DFT results

compound	space group	case	functional	result
4H-silicon carbide	P6_3mc	Ir replacing Si (Ir(Si)), 4H polytype, Si(h) site, q = -2, S = 3/2, ~C_3v	PBEsol on HSE06 geometries	net spin on all the C atoms 1.25 electrons; net spin on all the Ir atoms 1.02 electrons; net spin on all the Si atoms 0.73 electrons
cubic diamond (carbon)	-	Pd at a substitutional site (Pd(C)), q = 0, S = 1, approx. C3v	HSE06	net spin on all the C atoms 1.50 electrons; net spin on all the Pd atoms 0.50 electrons